Computed values

1. gas-phase dissociation GeMe(CF3)⁻ → GeMe + CF3⁻: ωB97M-V//ωB97X-D3(BJ) (remark: not checked against measurements) dissociation energy at 0 K 2.37 eV
2. non-crystalline Ga-Zn oxide of metal composition Ga:Zn = 5:1, O atom (neighbours Ga at 1.83 Å (which has 4 O), Ga at 1.90 Å (3 O), Zn at 1.99 Å (4 O); 3.01 Å from the defect) at an O vacancy (charge 0; the missing O was bonded to 2 Ga and 1 Zn; nearest metals Ga at 1.6 Å, Ga at 1.8 Å, Zn at 2.5 Å, Ga at 3.0 Å and Ga at 3.3 Å): r²SCAN (remark: not checked against measurements; a learned potential made the glass; with the core hole its sign may differ) initial-state chemical shift of the O 1s binding energy from its mean in the defect-free film -0.38 eV, initial-state contribution to the O 1s binding energy shift, referenced to the same atom with no defect present -0.51 eV